| crystal | symmetry | system | theory | remark | average electron effective mass [m_e] |
|---|---|---|---|---|---|
| PbSrTi2O6 | P4mm | -1.5% uniaxial strain along [110] | WC | - | 0.61 |
| monoclinic Sc2Sb2S3Te3 | Cm | - | DFT (LDA) | - | 2.86 |
| tetragonal Cs2GeSnCl6 | P4/mmm | - | DFT-PBE | - | 0.23 |
| tetragonal SnPbO2 | P4mm | +1.5% uniaxial deformation along [110], cell otherwise fixed | DFT (LDA) | - | 0.25 |
| monoclinic AlScGaInS6 | Cm | - | DFT-PBE | - | 0.85 |
| cubic PbTiO3 (lead titanate) | Pm-3m | in the PbHfO3 lattice | WC | doubtful | 0.71 |
| hexagonal MgTe (magnesium telluride) | P6_3mc | - | DFT-r2SCAN | - | 0.19 |
| tetragonal NaSb2NbO6 | P4mm | pressurized to 2 GPa | r²SCAN+rVV10 | - | 0.57 |